Simulation summary

We ran PBEsol on In3YLa2S6 (space group C2/m) and found that its computed band gap Eg is 1.05 eV.